Calculated properties

| compound | symmetry | system | theory | result |
|---|---|---|---|---|
| potassium metaantimonate (KSbO$_3$) | Fd$\bar{3}$m, no. 227 | at 300 K | r2SCAN | frequency ω at which the normalized cumulative κ$_L$ of 100 nm grains reaches 50% 109 cm-1; frequency ω at which the normalized cumulative κ$_L$ of 100 nm grains reaches 90% 395 cm-1 |
| KNaPrNbO$_5$ | P4/nmm, no. 129 | at 300 K | r2SCAN | lattice thermal conductivity κ$_L$ 3.0 W/m-K; isotopically pure lattice thermal conductivity 3.0 W/m-K; lattice thermal conductivity κ$_L$ for 100 nm grains 2.2 W/m-K; thermal diffusivity α (lattice only) 1.3 mm²/s; isochoric heat capacity Cv 2.20 MJ/(m³ K); specific-heat-weighted anharmonic phonon linewidth in percent of frequency 4.0 |